hybrid DFT (HSE06) predicts that Mg3HgSe4 in P-43m has a calculated largest gap near E_F of 2.289 eV and a calculated HOMO-LUMO gap of 2.289 eV.
DFT-PBEsol predicts that a copper dopant on a nickel site in SrVNiAs2 in I-4m2 (1/5 substitution) has a density of states within about 0.4 eV of the Fermi energy of 0.538 states/eV per atom, a spin polarization ratio near the Fermi energy of 38.88 %, a cell spin magnetic moment of 5.825 μB and a largest on-site spin moment of 1.148 μB.
BLYP gives a hafnium dopant on a strontium site (8-fold site) in β-Sr2SiO4 (1/8 substitution) a cell spin magnetic moment of 1.985 μB.
DFT-PBEsol predicts that ScCo6Ge4Si2 in P6/mmm has a V/N of 12.3 Å³ per atom.
DFT-PBEsol predicts that a (110) film of ZrTiPd2 (about 13 Å thick (on the ordered crystal's own axes), with Zn for the outermost Pd) has a total magnetic moment per atom of 0.17 Bohr magnetons per atom.
EV93 gives the (110) surface of Y4AgAl3 in P4/mmm (10.0 Å film) a WF of 2.94 eV.
AM05 gives a neutral oxygen vacancy (4-fold site) in CsFeMo2O8 in P-3 (36-atom supercell, elemental reference states) (remark: not the ground state; doubtful: it includes the strain energy of another functional's geometry) a formation enthalpy of 4.16 eV.
DFT (r2SCAN) gives LaAg8Te6 in R-3 a frequency of the lowest Γ-point optical mode (negative values denote imaginary frequencies) of 19.70 1/cm.